DFT results

| Formula | Symmetry | Case | measured | Method | Remark | Surface energy per unit area [J m-2] |
|---|---|---|---|---|---|---|
| Sc2Ni2Sn | P4/mbm | (100) surface, 7.0 Å film | - | PET-OMat-S (machine-learned potential) | - | 1.33 |
| HgMn₂S₃(100) surface | Imm2, orthorhombic | 6.1 Å thin film | - | PET-OMat-S (machine-learned potential) | - | 0.39 |
| CrB-type SiSr(100) surface | - | 7.2 Å thin film | - | GGA-PBE | - | 0.91 |
| HfSi₂Zr(010) surface | P2₁/m, monoclinic | 5.7 Å thin film | - | GGA-PBE | - | 1.80 |
| Nb₅Te₄(001) surface | I4/m, tetragonal | 7.3 Å thin film | - | DFT-LDA | doubtful: it includes the strain energy of another functional's geometry | 1.37 |
| CoCu₂(110) surface | I4/mmm, tetragonal | 8.7 Å thin film | - | GGA-PBEsol | - | 2.14 |
| In2Al2PAs3 | Cm | (010) surface, 10.2 Å film | - | PBEsol+D3 | doubtful: it includes the strain energy of another functional's geometry | 0.83 |
| rock-salt NSc(001) surface | Fm3̄m, cubic | 8.9 Å thin film | - | PW91 | doubtful: it includes the strain energy of another functional's geometry | 1.17 |
| MoO₄W(010) surface | Cmmm, orthorhombic | 3.5 Å thin film | - | r2SCAN meta-GGA | doubtful: it includes the strain energy of another functional's geometry | 1.57 |
| NaS₂Yb(112̄0) surface | R3̄m, rhombohedral | 7.7 Å thin film | - | GGA-PBEsol | - | 0.89 |
| 3R-CaSi₂(101̄1) surface | - | 12.9 Å thin film | - | r2SCAN meta-GGA | doubtful: it includes the strain energy of another functional's geometry | 1.06 |
| CoTe₂(110) surface | Pa3̄, cubic | 8.9 Å thin film | - | DFT-LDA | doubtful: it includes the strain energy of another functional's geometry | 0.85 |
| LaMnRuSi₂(100) surface | I4̄m2, tetragonal | 4.1 Å thin film | - | PET-OMat-S (machine-learned potential) | - | 1.66 |
| V2NbTa2C5 | Immm | (001) surface, 15.3 Å film | - | revPBE | doubtful: it includes the strain energy of another functional's geometry | 3.35 |
| B2PSb | P3m1 | (11-20) surface, 6.9 Å film | - | revPBE | doubtful: it includes the strain energy of another functional's geometry | 0.67 |
| cubic TeZn(110) surface | - | 6.6 Å thin film | surface energy 0.56 J/m² ((110) face, fracture energy, fracture experiments) | r²SCAN+D4 | - | 0.43 |